Calculations on a free-standing (110) film of 8 cation layers cut from monoclinic (P21/c) HfO2 (with 1 × (3 O replaced by 2 N) on each face per 38 Å² cell) with r2SCAN+rVV10 (remark: not checked against measurements) yield a mean bond length of N bound to 4 cations (inside the film) of 2.15 Å and a mean Bader charge of N bound to 4 cations (inside the film) of -1.75 e.